Formula	Space group	Case	Theory	Remark	Substitutional energy [eV]
RuCoNi6Si8	Pm, No. 6	Ge replacing Si (site 7 of 8), 1 in every 16 substituted	OFR2	doubtful: it includes the strain energy of another functional's geometry	0.51
GaAl3As2Sb2	P3m1, No. 156	Hg replacing Ga, 1 in every 4 substituted	MACE-MPA-0 (machine-learned potential)	-	0.92
Y2PdIn8	P4/mmm	Ag substituting for In (site 1 of 3), 1 in 24	PBEsol	doubtful	0.18
AlCl3 (aluminum chloride)	-	Pb replacing Al in a sheet, 1 in every 8 substituted	HSE06	-	3.89
Pd2Cu3	C2/m, No. 12	Ni replacing Pd, 1 in every 12 substituted	r²SCAN	-	0.53
ZrNbV4	F-43m, No. 216	Mn replacing vanadium, 1 in every 16 substituted	PBEsol	-	-0.97
4Hb-tantalum diselenide	P63/mmc, No. 194	Au replacing Ta (site 2 of 2), 1 in every 12 substituted	BEEF-vdW	doubtful: it includes the strain energy of another functional's geometry	3.64
HfTi3Al2	P-3m1	Ta substituting for Hf, 1 in 6	MACE-MPA-0 (machine-learned potential)	-	0.23
MgCd6Se3Te4	R3m, No. 160	Bi replacing Cd (site 5 of 6), 1 in every 18 substituted	LDA	doubtful: it includes the strain energy of another functional's geometry	1.66
ZrNbGa	I4/mmm, No. 139	Al replacing Ga, 1 in every 10 substituted	PBEsol	-	0.57
As5P	Aem2, No. 39	Te replacing P, 1 in every 6 substituted	MACE-MPA-0+D3(BJ) (machine-learned potential)	-	0.07
chalcopyrite copper aluminum ditelluride	-	Mo replacing Al, 1 in every 8 substituted	r²SCAN	doubtful	2.96